Calculated properties

crystal, space group, system, method, remark, result
amorphous SiOCN with 11% H (modelled as Si40O40N18C10H14), -, "reaction Si-N + H2S → Si-SH + H-N of one molecule with one Si-N bond, at one 1.74 Å bond picked as typical, with the attacked Si bonded to 2 O and 2 N, and the leaving N to 3 Si at angles of 107° and 124° to the bond", transition-state theory on r2SCAN+rVV10, "not checked against measurements; the glass is a bond-switching model; rough, as the saddle's unstable mode wasn't resolved; no tunnelling or back reaction", "log10 of the pre-exponential factor in s⁻¹ at 900 °C, including the zero-point contribution 10.6"
non-crystalline HfO2 confined between the (001) faces of two Ti3AlC electrodes, -, Al atom (bonded to 1 O at 1.85 Å and 6 Ti at 2.73 to 2.85 Å; bonded to the added O; 0.3 Å into the electrode from the electrode's outer plane) at interstitial O (1.2 Å outside the electrode's outer plane) in a stack, LAK ΔSCF on r2SCAN geometries, atoms' shifts narrowly missed their lab check; one small model of the interface; includes a wider rearrangement of the stack; the stack's own moments are left out; the frozen core made Al's shifts 12% off in test molecules, "EB(Al 2p) − mean EB(Al 2p, defect-free electrode interior) 0.03 eV"
amorphous SiO2 with a surface OH density of 4.1 nm⁻², -, "etch step (*O)Si(OH)3 + H2O(g) + H2O(g) → *OH + H2O(g) + Si(OH)4(g) (H2O breaking the last Si-O back bond, with a second H2O as the proton's relay; once the site has reacted with 2 H2O), at the Si that starts bonded to O at 1.62, O at 1.63, O at 1.63 and O at 1.63 Å, whose 1.63 Å bond breaks, 1.45 nm² cell", RPBE//r2SCAN+rVV10, "r2SCAN+rVV10 missed its lab check on barriers; one patch of a glass that a learned potential made; one site of one small amorphous model; the saddle may be that of another motion; the surface is metastable, as it has a lower form", "activation energy Ea with respect to the adsorbed reactant state 2.18 eV; ΔETS vs. isolated reactants 1.45 eV; energy barrier for the back reaction from the adsorbed product complex 1.94 eV; overall reaction barrier, taken as the greatest climb from any state to a later one on the energy profile including desorption 2.18 eV"
SiHCl3* dissociation to SiCl3* + H* on the (111) face of Si-terminated CoSi2 carrying 1.3 ⁱPr-amd per nm², -, "1.49 nm² cell, iPr-amd: N,N'-diisopropylacetamidinate", harmonic transition-state theory on rev-vdW-DF2, "this method missed its lab check on clean surfaces' barriers; may be too fast, as any rise to the separated fragments isn't counted", "log10 of the forward rate constant in s⁻¹ at 200 °C 5.2; log10 of the forward rate constant in s⁻¹ at 300 °C 6.5; log10 of the forward rate constant in s⁻¹ at 400 °C 7.5; log10 of the reactive sticking coefficient at 300 °C, neglecting site blocking by the layer -6.3"
MgZnO2 (Pmc21) with 6.25% of the Zn sites occupied by Al (1.3×10²¹ cm⁻³), -, "ordered alloy, periodic array of neutral dopants, at the undoped r2SCAN lattice, no spin-orbit coupling", TASK on r2SCAN geometries, the same calculation in HSE06 missed its lab check, Fermi energy referenced to the VBM 4.727 eV; doping-induced increase in optical bandgap 0.960 eV; electron optical mass 0.515 mₑ; Drude plasma frequency 1.88 eV
process H2O + Ge(OH)(GeH3)2(OGeH3) → GeH3(OH) + Ge(OH)2(GeH3)2 in the aqueous phase, -, "undissociated molecules at 1 mol/L in pure water, no explicit solvent", LC-ωPBE-D3(BJ)/SMD//B3LYP-D4, checked against only a few measurements, ΔG at 25 °C -2.8 kJ mol⁻¹
hydroxylated monoclinic HfO2(001) (7.6 bridging OH per nm²) with adsorbed HCOOH, -, "coverage 0.95 per nm², reacted: split into CHO2 (on Hf) and H (on O), 1 O-H bond opened", r2SCAN+rVV10, not checked against measurements; other products may be lower, reactive adsorption energy relative to the gas-phase molecule (negative = exothermic) -1.67 eV
wurtzite aluminum nitride, -, "complex formed by beryllium replacing aluminum and germanium replacing aluminum, charge -1, spin 1/2, about Cs symmetry, nucleus: N with 3 Al at 1.86 to 1.89 Å and 1 Ge at 2.00 Å, 2.0 Å from the atom with the most spin, mean of 2 alike", PBEsol on HSE06 geometries, this charge is never the stable one, ¹⁴N isotropic hyperfine coupling constant 73.1 MHz; dipolar hyperfine coupling T of ¹⁴N (A∥ = A_iso + 2T) 5.10 MHz; CQ(¹⁴N) 1.48 MHz; atomic spin population (Voronoi partitioning) 0.127 electrons
gas-phase reaction [ZnMeF]2 → 2 ZnMeF, -, -, ωB97M-V//PBE0-D3(BJ), not checked against measurements, Gibbs free energy of reaction at 500 K and 1 bar 44 kJ mol⁻¹; Gibbs free energy of reaction at 700 K and 1 bar 14 kJ mol⁻¹
the reaction Sc(MeCp)3* → Sc(cyclo[C(CH2)CHCHCHCH])(MeCp)2* + H* on Al/Sc-terminated Al3Sc(111) precovered with 6.9 H per nm², -, 2.03 nm² cell, optB88-vdW//rev-vdW-DF2, "the same calculation in rev-vdW-DF2 missed its lab check on clean surfaces' barriers; the barrier may be too high, as the path starts above the reactants' lowest state; the search may have missed a lower arrangement of the layer", "ETS(covered) − ETS(clean), both relative to the gas phase 0.52 eV"
amorphous InGaO_x (In/Ga = 1/1), -, "Ga atom (with a share of the trapped electrons; neighbours O at 1.93, 1.96 and 2.00 Å; nearest metal In at 2.80 Å; 1.57 Å from the defect) at an O vacancy (charge 0; the missing O was bonded to 3 In and 1 Ga; nearest metals Ga at 1.6 Å, In at 2.1 Å, In at 2.6 Å, In at 2.6 Å and Ga at 3.6 Å)", LAK on r2SCAN geometries, "such values missed their lab check; a learned potential made the glass; the sign means little, as η is near 1", ⁷¹Ga quadrupole coupling C_Q (eQV_zz/h) -17.3 MHz; ηQ 0.87
titanium disilicide, Cmcm, "beryllium replacing titanium, rich limits set by the pure elements or spontaneous vacancies, ignoring other compounds", PBEsol on r2SCAN geometries, not checked against measurements, dissolution energy of Be from bulk Be (Ti-rich) 3.87 eV; dissolution energy of Be from bulk Be (Si-rich) 1.86 eV
amorphous GaZnO_x (Ga/Zn = 1/1), -, "Ga atom (bonded to 4 O; 3.92 Å from the defect) at interstitial H (charge -1; as a hydroxyl; nearest metals Zn at 2.4 Å, Zn at 2.4 Å, Zn at 2.6 Å, Zn at 2.7 Å and Zn at 3.2 Å)", LAK on r2SCAN geometries, such values missed their lab check; a learned potential made the glass; metals trap two of the electrons; includes a lasting rearrangement of the glass, ⁷¹Ga quadrupole coupling C_Q (eQV_zz/h) -9.5 MHz
"palladium (111) surface, bare before adsorption, with 1.3 × 10¹⁴ O atoms/cm² adsorbed", -, "removal of one surface atom as Pd(g), 0.79 nm² cell", rev-vdW-DF2//r2SCAN+rVV10, not checked against measurements; an upper bound; its electronic state is in doubt; r2SCAN+rVV10's magnetism here may be an artefact, "ΔE_rem (minimum over sites found, any ligands supplied by the surface) 5.21 eV"
a single In adatom on W(110), -, -, transition-state theory on PBEsol with r2SCAN+rVV10's prefactor, the same calculation in r2SCAN+rVV10 missed its lab check on barriers, hopping rate per path in the easiest direction at 25 °C 5.5e+07 s⁻¹; hopping rate per path in the easiest direction at 100 °C 4.7e+08 s⁻¹; hopping rate per path in the easiest direction at 250 °C 5.3e+09 s⁻¹; hopping rate per path in the easiest direction at 400 °C 2e+10 s⁻¹
Zn segregant at the O-terminated Rh(111)/SiO2(0001) coincidence interface (SiO2 as α-quartz), -, "one solute atom per 0.81 nm², matched at 13:4 surface cells, rotated by 13.9°, SiO2 strained by -1.5% and -1.5%", RPBE, "not checked against measurements; an idealized interface, with no sites tried inside the SiO2", "lowest segregation energy, referenced to a substitutional site in bulk Rh (negative values favour segregation) -0.94 eV"